According to r²SCAN+U shifted to the HSE06 gap, Co3AsO8 (space group No. 12) has a theoretical absorption threshold measured from the band-gap energy of 0.06 eV, a direct absorption onset at α = 10 μm⁻¹ of 2.99 eV, an absorption coefficient at 589 nm from direct transitions of 0.00 per μm and an ideal solar conversion efficiency of a 0.5 micron thick PV cell without phonon-assisted absorption of 9.3 %. According to r²SCAN+rVV10 shifted to the HSE06 gap, SnIn2I2Cl2 (space group No. 71) has a theoretical absorption threshold measured from the band-gap energy of 0.11 eV, a direct absorption onset at α = 10 μm⁻¹ of 2.84 eV, an absorption coefficient at 589 nm from direct transitions of 5.1 per μm and an ideal solar conversion efficiency of a 0.5 micron thick PV cell without phonon-assisted absorption of 21.2 %.